First-principles data

We ran PBE on the zinc-blende BP(110) surface [F4̄3m] (8.0 Å film) and found that its ⟨dNN⟩ is 1.928 Å, its extent of the slab's atomic coordinates along the surface normal is 6.718 Å and its shortest interatomic distance is 1.898 Å.

We ran PBE on the (001) surface of SrCuO2 [Cmcm] (4.0 Å film) and found that its ⟨dNN⟩ is 1.995 Å, its extent of the slab's atomic coordinates along the surface normal is 2.376 Å and its shortest interatomic distance is 1.831 Å.

When the MnP(100) surface [Pnma] (7.7 Å film) is calculated with PBEsol, the ⟨dNN⟩ is 2.264 Å, the extent of the slab's atomic coordinates along the surface normal is 7.013 Å and the shortest interatomic distance is 2.257 Å.

When the TaN(101̄0) surface [P6₃/mmc] (7.5 Å film) is calculated with PBEsol, the ⟨dNN⟩ is 2.158 Å, the extent of the slab's atomic coordinates along the surface normal is 6.249 Å and the shortest interatomic distance is 2.107 Å.

When the (11-20) surface of Sn2GeSeTe2 [P3m1] (8.7 Å film) is calculated with PBE, the ⟨dNN⟩ is 2.801 Å, the extent of the slab's atomic coordinates along the surface normal is 6.796 Å and the shortest interatomic distance is 2.610 Å.

When the (100) surface of MgSn [Pmmn] (5.3 Å film) is calculated with LDA, the ⟨dNN⟩ is 2.896 Å, the extent of the slab's atomic coordinates along the surface normal is 3.304 Å and the shortest interatomic distance is 2.866 Å.

We ran PBE on the (010) surface of TiNbSiGe [Cm] (9.1 Å film) and found that its ⟨dNN⟩ is 2.584 Å, its extent of the slab's atomic coordinates along the surface normal is 7.590 Å and its shortest interatomic distance is 2.501 Å.

When the trirutile Li₂TiF₆(001) surface (4.5 Å film) is calculated with PBEsol, the ⟨dNN⟩ is 1.877 Å, the extent of the slab's atomic coordinates along the surface normal is 2.654 Å and the shortest interatomic distance is 1.870 Å.